Within PBEsol, a (100)-oriented surface of AgAl4Co2Ni in Cmmm (15.1 Å film) is found to have a density of electronic states g(E) within roughly 0.2 eV on either side of the Fermi level of 0.509 states/eV per atom. Neutral He at an interstitial site (He_i) in B2Ti2V in P4/mbm (30-atom cell) was studied in r²SCAN, where its largest displacement magnitude among host-lattice atoms equals 0.127 Å. A (010)-oriented surface of Cu2SSe3SiZn in Cm (15.4 Å film) was studied in r2SCAN+rVV10, where its computed min. direct gap equals 1.416 eV. Within MACE-MPA-0 (machine-learned potential), a Mo substitutional on vanadium (Mo_V) in L21 GaNi2V (1 in 8) is found to have a ΔE_sub of 0.90 eV. Neutral Al on the Au site (Al_Au) in AlAuSr2 in R3m (52-atom cell) was studied in r²SCAN, where its density of electronic states g(E) within roughly 0.4 eV on either side of the Fermi level equals 0.785 states/eV per atom. Within MS-B86bl, B3C5Ce4 in Pmm2 (remark: doubtful: it includes the strain energy of another functional's geometry) is found to have a ΔE_f of -0.34 eV/atom. A (110)-oriented surface of PdRu3Si3Zr2 in Amm2 (7.1 Å film) was studied in HSE06, where its density of electronic states g(E) within roughly 0.2 eV on either side of the Fermi level equals 0.443 states/eV per atom. Within PET-OMat-S (machine-learned potential), Al3NiSc3Si2 in P-62m (remark: without LO-TO splitting) is found to have a highest-frequency Γ mode without LO–TO splitting of 362 1/cm.